the learned potential PET-MAD, at its own relaxed structure and not DFT's gives CsCaAlF6 (space group R-3, #148) an equilibrium volume V0 from a machine-learned potential of 15.05 A^3/atom, an energy of formation ΔEf from a machine-learned interatomic potential of -3.769 eV atom⁻¹ and an energy above competing phases from a machine-learned potential of 60 meV per atom. the learned potential PET-MAD, at its own relaxed structure and not DFT's gives Y3Ru3Si2 (space group Cmcm, #63) an equilibrium volume V0 from a machine-learned potential of 19.14 A^3/atom, an energy of formation ΔEf from a machine-learned interatomic potential of -0.659 eV atom⁻¹ and an energy above competing phases from a machine-learned potential of 92 meV per atom.